According to r2SCAN, InGa$_3$AsSb$_3$ in Amm2 has a lattice constant a of 4.336 Å, a lattice constant b of 8.656 Å, a lattice constant c of 12.26 Å, a density of 5.516 g/cm³ and a mean distance to the nearest neighbour of 2.582 Å.